DFT results

Formula	Space group	Method	Result
magnesium monosulfide (MgS)	R3m, #160	r²SCAN	electrons per atom (filled shells, S 3p) 5.5; band centre from the valence band top (filled shells, S 3p) -1.29 eV
C18H16BrNO4	P2_1, #4	r2SCAN+rVV10	electrons per atom (filled shells, N 2p) 3.2; band centre from the valence band top (filled shells, N 2p) -5.66 eV; electrons per atom (filled shells, Br 4p) 5.0; band centre from the valence band top (filled shells, Br 4p) -2.30 eV
C16H12ClFO3S	P-1, #2	r2SCAN+rVV10	electrons per atom (filled shells, C 2p) 2.7; band centre from the valence band top (filled shells, C 2p) -4.82 eV; electrons per atom (filled shells, H 1s) 0.7; band centre from the valence band top (filled shells, H 1s) -5.34 eV; electrons per atom (filled shells, O 2p) 4.5; band centre from the valence band top (filled shells, O 2p) -4.06 eV
TiTaNbMo	Imm2, #44	r²SCAN	electrons per atom (filled shells, Mo 4d) 5.4; band centre from the Fermi level (filled shells, Mo 4d) -1.91 eV
Na3Ce2AcS6	C2/m, #12	r2SCAN+rVV10	electrons per atom (filled shells, S 3p) 4.8; band centre from the valence band top (filled shells, S 3p) -3.06 eV
R-13B1 (CBrF3)	P2_1/c, #14	r2SCAN+rVV10	electrons per atom (filled shells, C 2p) 1.3; band centre from the valence band top (filled shells, C 2p) -7.83 eV; electrons per atom (filled shells, Br 4p) 5.0; band centre from the valence band top (filled shells, Br 4p) -0.84 eV; electrons per atom (filled shells, F 2p) 5.3; band centre from the valence band top (filled shells, F 2p) -5.22 eV
CsTlCoCl4	P2_1/m, #11	r2SCAN+U+rVV10	electrons per atom (filled shells, Cs 5p) 6.0; band centre from the valence band top (filled shells, Cs 5p) -6.71 eV; electrons per atom (filled shells, Tl 6s) 1.9; band centre from the valence band top (filled shells, Tl 6s) -3.18 eV; electrons per atom (filled shells, Tl 6p) 0.8; electrons per atom (filled shells, Co 3d) 7.2
HfTiMnRh	P4mm, #99	r²SCAN	electrons per atom (filled shells, Rh 4d) 8.3; band centre from the Fermi level (filled shells, Rh 4d) -3.39 eV